First-principles data

Task: estimate the r2SCAN on r2SCAN+rVV10 geometries result for a surface Rh atom (bonded to 9 Rh, and to Al of the adsorbate; level with the adsorbate-free surface's top heavy atom) beside intact adsorbed AlMeCl2 on clean Rh(111) (surface coverage 1.01 nm⁻²).
Answer: Bader charge of Rh (ground state) -0.46 e and Bader charge of Rh (with the core hole, counting its charge) -0.49 e